First-principles data

HSE06 predicts that K2Li4UO6 (P-3m1) has a theoretical Eg^dir of 4.289 eV.
r2SCAN+D3(BJ)-ATM gives C16H11ClO (P1) (+1% biaxial strain in the (001) plane) a theoretical Eg^dir of 2.409 eV.
TPSSh gives C2Cl4N3P (Cmcm) a theoretical Eg^dir of 4.544 eV.
evGW0@r2SCAN gives Ag2HgSiS4 (Pmn2_1) (-1.5% biaxial strain in the (001) plane) a theoretical Eg^dir of 1.684 eV and a 50th-percentile optical transition energy of 6.541 eV.
HSEsol predicts that TiZr3SSe7 (P3m1) has a theoretical Eg^dir of 0.826 eV.
evGW0@r2SCAN gives Cd6S2SeTe3 (Cm) (-1% biaxial strain in the (001) plane) a theoretical Eg^dir of 1.265 eV.
evGW0@r2SCAN gives PNi2GaO6 (R3) a theoretical Eg^dir of 4.014 eV.
WC predicts that InAl4PSb4 (I-4) (at 1.5 GPa) has a theoretical Eg^dir of 1.433 eV.
r2SCAN+D3(BJ) predicts that 3R-MoS2 (R3m) has a theoretical Eg^dir of 1.811 eV.
B3PW91 predicts that PS2 (C2/m) (on the lattice of AsS2) has a theoretical Eg^dir of 2.417 eV.
evGW0@r2SCAN predicts that dimercury diiodide (I4/mmm) (-3% biaxial strain in the (001) plane, other dimensions held) has a theoretical Eg^dir of 3.097 eV.
HSE06 predicts that Sr2GeO2Te2 (C2/m) (at 6 GPa) has a theoretical Eg^dir of 1.592 eV.
r²SCAN predicts that C2H6N4Se2 (P2_1/c) (+1.5% biaxial strain in the (001) plane, other dimensions held) has a theoretical Eg^dir of 1.516 eV.
HSE06@PBE gives Zn6SSe2Te3 (Pm) (+3% biaxial strain in the (001) plane, other dimensions held) a theoretical Eg^dir of 1.686 eV.
PBEsol gives LiBaBiICl5 (P1) a theoretical Eg^dir of 3.465 eV.
r²SCAN predicts that MgCdSeTe (R3m) (+2% biaxial strain in the (10-10) plane) has a theoretical Eg^dir of 1.295 eV.
PBEsol gives TiSnS4 (I-4) a theoretical Eg^dir of 1.224 eV.
HSE06 gives LiLuO2 (I4_1/amd) (-0.75% biaxial strain in the (110) plane) a theoretical Eg^dir of 5.813 eV.
PBEsol gives chalcopyrite AgGaS2 (I-42d) (+3% uniaxial strain along [100], other dimensions held) a theoretical Eg^dir of 0.870 eV. In the lab, unstrained AgGaS2 (I-42d) shows a band gap of 2.7 eV.
SG4 gives C8H10 (Pbca) (-4.5% biaxial strain in the (100) plane) a theoretical Eg^dir of 5.661 eV.
SCC-DFTB+LJ (tight binding) gives C32H22O2 (P2_1/c) a theoretical Eg^dir of 2.294 eV.
HSE06 predicts that dialuminum tritelluride (Imm2) has a theoretical Eg^dir of 1.796 eV. In the lab, Al2Te3 (wurtzite, P63mc) shows an optical gap of 2.2 eV (300 K).
DSH gives Fr3CuAg2P2 (C2/m) a theoretical Eg^dir of 2.299 eV.
PBEsol predicts that BeMnS2 (I-42d) (at 3 GPa) has a theoretical Eg^dir of 1.586 eV.